Simulation summary

| Compound | Space group | Case | Method | Result |
|---|---|---|---|---|
| BiInS₃ | Pnma, #62 | - | HSE06 + spin-orbit coupling | intrinsic a-axis conductivity per unit relaxation time (σ_a/τ) at T = 900 K 6.5e-05 ×10¹⁸ per Ω m s; ratio of b-axis electrical conductivity to relaxation time at 900 K without doping 0.00019 ×10¹⁸ per Ω m s; undoped electrical conductivity over relaxation time along the c axis at 900 K 9.2e-05 ×10¹⁸ per Ω m s |
| Zn₄B₆O₁₂Te | I4̄3m, #217 | temperature: 600 K | DFT (r2SCAN) | cutoff frequency for 50% of the phonon heat transport 58 cm-1; cutoff frequency for 90% of the phonon heat transport 586 cm-1 |